Computed values

According to vdW-DF-C09, the (0001) facet of Ru3Co [P6_3/mmc] (8.3 Å thin film) has a work function Φ of 5.12 eV.

According to BEEF-vdW, the (110) surface of MoP [I41md] (4.5 Å film) has a work function Φ of 5.11 eV.

At the r2SCAN+SOC level, the (001) facet of TaGe [P2_13] (7.6 Å thin film) shows a work function Φ of 4.23 eV.

At the r2SCAN level, a (110) film of WIr (about 8 Å thick) shows a work function Φ of 4.53 eV.

At the vdW-DF3-opt1 level, a slab model of the (10-10) surface of Ag5Al (film thickness ca. 9 Å, Miller–Bravais indices {11-20} in the hexagonal parent, Cu substitution at the outermost Ag positions) shows a work function Φ of 4.74 eV.

According to r2SCAN, the (10-10) facet of LaRh2NiGa4 [R-3m] (6.0 Å thin film) has a work function Φ of 3.99 eV.

At the PBEsol level, the (100) surface of Pd4AuIn [C2/m] (12.6 Å film) shows a work function Φ of 4.66 eV.

According to PBEsol, the (001) facet of ScNiP [Pnma] (3.5 Å thin film) has a work function Φ of 2.83 eV.

At the EV93 level, the (100) facet of FeCu8 [I4/mmm] (7.6 Å thin film) (remark: not the ground state) shows a work function Φ of 3.90 eV.

According to LDA, the (110) surface of PuTe [Fm-3m] (4.3 Å film) has a work function Φ of 3.61 eV.

According to r2SCAN, the (100) surface of RhCo2Pt [I-4m2] (3.7 Å film) has a work function Φ of 4.79 eV.

At the HISS level, the (010) facet of IrCo5Al6 [Cmmm] (18.2 Å thin film) shows a work function Φ of 4.73 eV.